{"compound": "rutile titanium(IV) oxide", "system": "(Al_Ti + Va_O) complex, charge +2, spin 1/2, about C1 symmetry, nucleus: Ti with 6 O at 1.80 to 2.20 Å, 2.2 Å from the atom with the most spin", "method": "HSE06", "principal ⁴⁷Ti hyperfine value (smallest in size) [MHz]": 2.08, "principal ⁴⁷Ti hyperfine value (middle in size) [MHz]": 2.34, "principal ⁴⁷Ti hyperfine value (largest in size) [MHz]": 2.73, "core-polarization part of the isotropic ⁴⁷Ti hyperfine coupling [MHz]": -0.57}
{"compound": "β-Si3N4", "space_group": "P63/m", "system": "interstitial Ti, charge +2, spin 1, about S6 symmetry, nucleus: Ti with 6 N at 2.39 Å, part of the defect and with the most spin", "method": "HSE06", "remark": "transition-metal guests' couplings missed their lab check; much of the isotropic part may be the PAW potential's error; the orbital term is left out, and may be large", "principal ⁴⁷Ti hyperfine value (smallest in size) [MHz]": 38.4, "principal ⁴⁷Ti hyperfine value (middle in size) [MHz]": 39.4, "principal ⁴⁷Ti hyperfine value (largest in size) [MHz]": 39.4, "core-polarization part of the isotropic ⁴⁷Ti hyperfine coupling [MHz]": 51.2}
{"compound": "gallium mononitride", "system": "Tiᵢ, charge +2, spin 1, about C3v symmetry, nucleus: Ti with 6 N at 2.12 to 2.34 Å and 6 Ga at 2.34 to 2.65 Å, part of the defect and with the most spin", "method": "HSE06", "remark": "transition-metal guests' couplings missed their lab check; much of the isotropic part may be the PAW potential's error; the orbital term is left out, and may be large", "principal ⁴⁷Ti hyperfine value (smallest in size) [MHz]": 27.0, "principal ⁴⁷Ti hyperfine value (middle in size) [MHz]": 27.0, "principal ⁴⁷Ti hyperfine value (largest in size) [MHz]": 39.0, "core-polarization part of the isotropic ⁴⁷Ti hyperfine coupling [MHz]": 44.0}